- trigonal CrSrF6 [P312]: GGA-PBEsol incompressibility 35 GPa